| formula | space group | system | theory | remark | highest zone-center phonon [cm⁻¹] |
|---|---|---|---|---|---|
| strontium tin fluoride SrSnF6 | P312 | +3.6% shear strain between [11-20] and [1-100] | r2SCAN+D3(BJ)-ATM | without LO-TO splitting | 592 |
| barium gold bismuth antimonide Ba4Au4BiSb3 | P-43m | - | SevenNet-0 (machine-learned potential) | without LO-TO splitting | 103 |
| SnZnAu2STe3 | Cm | - | r2SCAN | without LO-TO splitting | 265 |
| Ni-Cu compound NiCu2 | I4/mmm | -2.4% uniaxial strain along [110] | vdW-DF-C09 | without LO-TO splitting | 268 |
| ordered HgSe0.75S0.25 | Amm2 | -4.5% uniaxial strain along [010] | PBEsol | without LO-TO splitting | 239 |
| Rh-Mg-In compound Rh2MgIn | P4/mmm | - | PBEsol | without LO-TO splitting | 311 |
| CuAl2-type In2Cu | - | - | PBEsol | without LO-TO splitting | 172 |
| potassium rubidium magnesium arsenide KRbMg2As2 | P4mm | - | r2SCAN | without LO-TO splitting | 298 |
| Hg2Cd2SSe3 | P3m1 | - | Stillinger-Weber (force field) | without LO-TO splitting | 353 |
| Pd-In compound Pd3In | Pm-3m | +2% uniaxial strain along [001] | PET-OMAD-S (machine-learned potential) | without LO-TO splitting | 201 |
| YLiSeTe | P3m1 | - | PBEsol | without LO-TO splitting | 347 |
| lutetium gallium aluminum oxide LuGa2AlO6 | R-3 | - | MACE-MPA-0 (machine-learned potential) | without LO-TO splitting | 650 |
| TaMnIr2 | I-4m2 | - | r2SCAN | not the ground state; without LO-TO splitting | 239 |
| TeSe2 | C2 | -1% uniaxial strain along [010] | HSE06+D3 | without LO-TO splitting | 238 |
| ordered Sn0.25Si0.125Ge0.625 | Cm | +2% biaxial strain in the (001) plane | PBEsol | without LO-TO splitting | 356 |
| Sr4N2Se | Cmcm | - | PBEsol | without LO-TO splitting | 432 |
| CdInNO | Pmc21 | - | SevenNet-l3i5 (machine-learned potential) | without LO-TO splitting | 562 |
| scandium indium sulfide Sc2In2S | R-3m | -1% uniaxial strain along [11-20] | PET-MAD-S 1.6 (machine-learned potential) | without LO-TO splitting | 355 |
| Nb-Au compound Nb4Au3 | P6/mmm | on the lattice of Nb4Cu3 | r2SCAN | without LO-TO splitting | 369 |
| Ti-Zn compound TiZn5 | Cmmm | on the lattice of HfZn5 | HSE06 | without LO-TO splitting | 238 |
| potassium molybdenum fluoride K2MoF5 | P4/mmm | - | r2SCAN | not the ground state; doubtful: two programs disagree under PBEsol; without LO-TO splitting | 583 |
| Rh-Ag-Cu compound RhAgCu4 | F-43m | - | HSE06 | without LO-TO splitting | 349 |
| cesium tin zinc telluride Cs2SnZn2Te4 | C2/m | - | PBEsol | without LO-TO splitting | 192 |
| K3H2Cl | P-3m1 | - | SevenNet-0 (machine-learned potential) | without LO-TO splitting | 611 |